First-principles data

trigonal RbKNbBr6 [P-31c, trigonal]; r²SCAN+rVV10; field gradient Vzz (Rb) 1.63 ×10²¹ V/m²; field gradient's asymmetry (Rb) 0.41; quadrupole coupling size (Rb) 5.27 MHz; highest NQR line (Rb) 2.71 MHz; field gradient Vzz (K) 0.92 ×10²¹ V/m²; field gradient's asymmetry (K) 0.04